Computed values

With HSE06, we obtain for an O vacancy near the interface of HfO2 on GaAs(110) (0.0 Å into the GaAs from interface 1, the upper (110) face of GaAs against HfO2, at a site bonded to 1 Ga + 1 Hf) (remark: one site in one model; shallow levels aren't counted) a q(EF = E_VBM), GaAs of 0.00 e and a charge state with the lowest formation energy for EF at the CBM of GaAs of -2 e.